| Formula | System | Functional | Remark | Infrared intensity per cell for polarization perpendicular to the surface [km/mol] |
|---|---|---|---|---|
| OH-terminated α-cristobalite SiO2(101) with 4.9 single Si-OH groups per nm² | band of the bend of OH bonded to Ge (the higher in wavenumber of 2 such; one mode per cell) at the reacting site after the step Ge-O-H* + HfCl4 → Ge-O-HfCl3* + HCl (earlier: GeCl4 binds at O-H and loses Cl as HCl, then H2O replaces the grafted group's Cl with OH, releasing HCl (three times)), 1.6 nm² per periodic cell | r²SCAN+rVV10 | not checked against measurements; the product may have lower forms | 6.5 |
| (2×1) Si(001) with H termination everywhere else | band of the antisymmetric deformation of SiH3 bonded to C (2 modes per cell) at the reacting site after the step Si2H6(g) → SiH3* + SiH3* (at the two atoms of one dimer (bare Si and bare C)), 2.4 nm² per periodic cell | r²SCAN+rVV10 | not checked against measurements; the product may have lower forms | 13 |